DFT results

According to DFT (PBEsol), orthorhombic FeNi$_{4}$ (Immm, No. 71) (biaxial ε$_{∥}$ = +1.5%, (100) plane) has a density of electronic states g(E) within roughly 0.2 eV on either side of the Fermi level of 1.189 states/eV per atom, a spin polarization around the Fermi energy of -72.07 %, a largest local magnetic moment (spin contribution) of 2.702 Bohr magnetons, an E$_{strain}$ of 6.497 meV atom⁻¹ and a half-trace of the in-plane stress tensor (compression negative) of 6.412 GPa.
At the DFT (PBEsol) level, MgTi3C (Pm-3m) shows a density of electronic states g(E) within roughly 0.2 eV on either side of the Fermi level of 0.593 states/eV per atom, a Hill shear modulus of 104.3 GPa, an aggregate Young's modulus Y (VRH) of 251.0 GPa, a C$_{11}$ of 305.3 GPa, a C$_{12}$ of 58.99 GPa and a C$_{44}$ of 93.31 GPa.
At the MS0 level, tetragonal MoGeAs (P4/nmm, No. 129) (cell parameters taken from NbGeAs) shows a density of electronic states g(E) within roughly 0.2 eV on either side of the Fermi level of 0.706 states/eV per atom.
According to DFT (PBEsol), WVSi2C4 (P3m1) has a density of electronic states g(E) within roughly 0.2 eV on either side of the Fermi level of 0.387 states/eV per atom, a Hill shear modulus of 101.3 GPa, an aggregate Young's modulus Y (VRH) of 264.7 GPa, a C$_{11}$ of 399.9 GPa, a C$_{12}$ of 132.0 GPa and a C$_{13}$ of 129.1 GPa.
At the r²SCAN+rVV10 level, Rh5Cd (P4/mmm) (+2.4% uniaxial strain along [110], other dimensions held) shows a density of electronic states g(E) within roughly 0.2 eV on either side of the Fermi level of 1.298 states/eV per atom, an E$_{strain}$ of 9.237 meV atom⁻¹ and a uniaxial stress (tension positive) of 8.157 GPa.
According to r2SCAN meta-GGA, tetragonal VPdSi$_{2}$ (P4/mmm, No. 123) has a density of electronic states g(E) within roughly 0.2 eV on either side of the Fermi level of 0.590 states/eV per atom, a Fermi-surface average of v$_{F}$ of 4.487 10⁵ m/s, a polarization-averaged intraband plasma energy of 5.889 eV, a bare in-plane plasma frequency ω$_{p}$,ab of 6.355 eV, a Drude plasma frequency for light polarized along c of 4.824 eV and a directionally averaged resistivity–mean free path product of 8.286 10⁻¹⁶ Ω m².
At the BEEF-vdW level, cubic Li$_{2}$CdIn (F$\bar{4}$3m, No. 216) shows a density of electronic states g(E) within roughly 0.2 eV on either side of the Fermi level of 0.269 states/eV per atom and a Fermi-surface average of v$_{F}$ of 10.60 10⁵ m/s.
According to r²SCAN+SOC, orthorhombic AgAlIn$_{2}$ (Amm2, No. 38) has a density of electronic states g(E) within roughly 0.2 eV on either side of the Fermi level of 0.357 states/eV per atom and a Fermi-surface average of v$_{F}$ of 11.12 10⁵ m/s.
According to r2SCAN meta-GGA, orthorhombic HfNbN$_{2}$ (Pmm2, No. 25) has a density of electronic states g(E) within roughly 0.2 eV on either side of the Fermi level of 0.538 states/eV per atom, a Fermi-surface average of v$_{F}$ of 3.347 10⁵ m/s, a polarization-averaged intraband plasma energy of 4.056 eV and a directionally averaged resistivity–mean free path product of 11.61 10⁻¹⁶ Ω m².
At the optB88-vdW level, tetragonal Pt$_{5}$Au (P4/mmm, No. 123) ((001) biaxial strain, ε$_{∥}$ = +2.4%, ε$_{⊥}$ = 0) shows a density of electronic states g(E) within roughly 0.2 eV on either side of the Fermi level of 1.624 states/eV per atom, an E$_{strain}$ of 24.80 meV atom⁻¹ and a half-trace of the in-plane stress tensor (compression negative) of 9.600 GPa.
At the rev-vdW-DF2 level, MoSTe (C2/m) (on the lattice of HfSTe) shows a density of electronic states g(E) within roughly 0.2 eV on either side of the Fermi level of 0.986 states/eV per atom and a largest local magnetic moment (spin contribution) of 0.000 Bohr magnetons.
According to r2SCAN meta-GGA, tetragonal Ti$_{4}$Cr (I4/m, No. 87) has a density of electronic states g(E) within roughly 0.2 eV on either side of the Fermi level of 1.291 states/eV per atom.
According to HISS, tetragonal Cu$_{3}$BiS$_{4}$ (I$\bar{4}$2m, No. 121) has a density of electronic states g(E) within roughly 0.2 eV on either side of the Fermi level of 0.238 states/eV per atom.
According to HSE06 hybrid DFT, tetragonal ZrIr$_{2}$Ga (I4/mmm, No. 139) (cell parameters taken from TiIr$_{2}$Ga) has a density of electronic states g(E) within roughly 0.2 eV on either side of the Fermi level of 0.168 states/eV per atom and a Fermi-surface average of v$_{F}$ of 10.61 10⁵ m/s.
At the HSE06 hybrid DFT level, Pt (ε_[001] = +3%, uniaxial) shows a density of electronic states g(E) within roughly 0.2 eV on either side of the Fermi level of 1.378 states/eV per atom, a Fermi-surface average of v$_{F}$ of 5.080 10⁵ m/s, an E$_{strain}$ of 3.515 meV atom⁻¹ and a uniaxial stress (tension positive) of 2.814 GPa.
At the HSE06 hybrid DFT level, rhombohedral Au$_{3}$InSnBi (R3, No. 146) shows a density of electronic states g(E) within roughly 0.2 eV on either side of the Fermi level of 0.338 states/eV per atom.
According to optB86b-vdW, rhombohedral W$_{4}$Rh (R$\bar{3}$m, No. 166) (cell parameters taken from Nb$_{4}$Rh) has a density of electronic states g(E) within roughly 0.2 eV on either side of the Fermi level of 1.242 states/eV per atom.
At the r2SCAN meta-GGA level, tetragonal AuInSn$_{2}$ (P4/mmm, No. 123) (remark: doubtful) shows a density of electronic states g(E) within roughly 0.2 eV on either side of the Fermi level of 0.428 states/eV per atom and a Fermi-surface average of v$_{F}$ of 8.482 10⁵ m/s.
At the HSE06 hybrid DFT level, TaRu4Al3 (P4/mmm) shows a density of electronic states g(E) within roughly 0.2 eV on either side of the Fermi level of 0.296 states/eV per atom.
According to PBEsol+SOC, tetragonal Mn$_{2}$CoZn (P4mm, No. 99) (at 5 GPa) has a density of electronic states g(E) within roughly 0.2 eV on either side of the Fermi level of 0.929 states/eV per atom, a largest local magnetic moment (spin contribution) of 3.082 Bohr magnetons and a maximum absolute m$_{orb}$ over all atomic sites of 0.042 Bohr magnetons.
At the DFT (PBEsol) level, ordered Rb0.5K1.5N2F (Cm) shows a density of electronic states g(E) within roughly 0.2 eV on either side of the Fermi level of 0.465 states/eV per atom.
According to DFT-LDA, trigonal HgGaSTe (P$\bar{3}$m1, No. 164) has a density of electronic states g(E) within roughly 0.2 eV on either side of the Fermi level of 0.218 states/eV per atom.
At the HLE17 level, orthorhombic Y$_{2}$Ir$_{2}$Cu (Immm, No. 71) (ε_[010] = -4.5%, uniaxial) shows a density of electronic states g(E) within roughly 0.2 eV on either side of the Fermi level of 0.592 states/eV per atom.
At the DFT-LDA level, rhombohedral Sc$_{5}$C (R$\bar{3}$m, No. 166) shows a density of electronic states g(E) within roughly 0.2 eV on either side of the Fermi level of 1.360 states/eV per atom.
According to WC, VAu3 (P4/mmm) (remark: not the ground state; doubtful) has a density of electronic states g(E) within roughly 0.2 eV on either side of the Fermi level of 0.877 states/eV per atom and a Fermi-surface average of v$_{F}$ of 3.871 10⁵ m/s.
According to DFT-LDA, orthorhombic Zr$_{2}$Ti$_{2}$CoIrSi$_{4}$ (C222, No. 21) has a density of electronic states g(E) within roughly 0.2 eV on either side of the Fermi level of 0.886 states/eV per atom, a spin polarization around the Fermi energy of 1.53 % and a largest local magnetic moment (spin contribution) of 0.253 Bohr magnetons.
At the DFT (PBEsol) level, hexagonal Hf$_{4}$ZnGaN$_{2}$ (P$\bar{6}$m2, No. 187) shows a density of electronic states g(E) within roughly 0.2 eV on either side of the Fermi level of 0.305 states/eV per atom, a Hill shear modulus of 102.5 GPa, an aggregate Young's modulus Y (VRH) of 254.3 GPa, a C$_{11}$ of 302.4 GPa, a C$_{12}$ of 88.07 GPa and a C$_{13}$ of 108.4 GPa.
According to r²SCAN+SOC, monoclinic VMoSi$_{3}$Ge (Cm, No. 8) ((100) biaxial strain, ε$_{∥}$ = +4.5%, ε$_{⊥}$ = 0) has a density of electronic states g(E) within roughly 0.2 eV on either side of the Fermi level of 0.371 states/eV per atom, an E$_{strain}$ of 67.85 meV atom⁻¹ and a half-trace of the in-plane stress tensor (compression negative) of 16.12 GPa.
According to HSE06 hybrid DFT, cubic VTaNbIr (F$\bar{4}$3m, No. 216) (cell parameters taken from TiTaNbIr) has a density of electronic states g(E) within roughly 0.2 eV on either side of the Fermi level of 0.192 states/eV per atom.
According to DFT (PBEsol), rhombohedral InGeSb (R$\bar{3}$m, No. 166) has a density of electronic states g(E) within roughly 0.2 eV on either side of the Fermi level of 0.190 states/eV per atom, a Hill shear modulus of 18.75 GPa, an aggregate Young's modulus Y (VRH) of 49.44 GPa, a C$_{11}$ of 64.98 GPa, a C$_{12}$ of 36.00 GPa and a C$_{13}$ of 26.63 GPa.
At the vdW-DF2 level, SrCu (R-3m) shows a density of electronic states g(E) within roughly 0.2 eV on either side of the Fermi level of 0.496 states/eV per atom.
According to HSE06 hybrid DFT, monoclinic NiW$_{3}$B$_{4}$ (Cm, No. 8) has a density of electronic states g(E) within roughly 0.2 eV on either side of the Fermi level of 0.245 states/eV per atom.